First-principles data

[GGA-PBE] YTaBr2Cl6 (#1), under uniaxial strain of +1% in the [001] direction, other dimensions fixed: electron effective mass m* = 2.21 m_e
[GGA-PBEsol] ReWS2Se2, 2D slab: average nearest-neighbour interatomic distance = 2.422 angstrom, out-of-plane distance between the outermost atoms = 3.435 angstrom, cell parameter a = 3.144 angstrom, lattice parameter b = 5.564 angstrom, average distance from the Re site to its 6 nearest neighbors = 2.450 angstrom
[HSE] TiSi2C3 (#156), -1.5% (0001) biaxial strain: calculated smallest direct gap = 1.812 eV
[AM05] Cu6SnSi (#25): formation enthalpy = -0.05 eV per atom
[GGA-PBEsol] MoVN2 (#123): lowest zone-center optical phonon frequency (negative if imaginary) = -348.0 cm⁻¹
[DFT-LDA] MnZn (#221) (remark: not the ground state; doubtful): N(E) within ~0.4 eV of EF = 0.829 states/eV per atom
[GGA-PBEsol] Ag5AuSn2 (#6): formation enthalpy = -0.07 eV per atom
[HSE06@PBE] Li4Cl3Br (#65), ε_[100] = -2%, uniaxial: calculated band-gap energy = 6.68 eV
[PBE+D3] Li2PbGeS4 (#82), -3% (001) biaxial strain: electron effective mass m* = 0.86 m_e
[r2SCAN+rVV10] SrTiO3 (strontium titanium oxide) (#74) (remark: doubtful): hole conductivity effective mass (directional harmonic mean) = 1.381 m_e
[CHGNet 0.3.0 (machine-learned potential)] Ruddlesden-Popper distrontium stannate (#139), +1% (001) biaxial strain: mean atomic volume = 15.6 Å^3/atom
[PET-MAD-S 1.6 (machine-learned potential)] Hf3Ti2NbN6 (#38): lowest zone-center optical phonon frequency (negative if imaginary) = 92.93 cm⁻¹